* TiPd₂Ag₄ (C2/m), -1% [010] uniaxial strain: BLYP density of states within about 0.2 eV of the Fermi energy 0.459 states/eV per atom
* Ti₃B₂O (C2/m): r²SCAN formation enthalpy -1.4 eV atom⁻¹